First-principles data

formula, symmetry, method, remark, mixing energy relative to HgSnS and HgPbS in the P3m1 structure [meV atom⁻¹]
Hg4Sn3PbS4, No. 156, PBEsol, doubtful: the cell and its end members may not have kept one structure, -5.159